DFT results

We ran SevenNet-l3i5 (machine-learned potential) on MgCdSTe [P3m1] and found that its volume is 29.9 Å³/atom.
When BaCa2Bi2 [P-3m1] is calculated with PET-MAD-S 1.6+D3(BJ) (machine-learned potential), the volume is 40.2 Å³/atom.